{"compound": "Lu5Bi3S12", "space_group": "Pm", "method": "HSE", "calculated band gap [eV]": 2.6}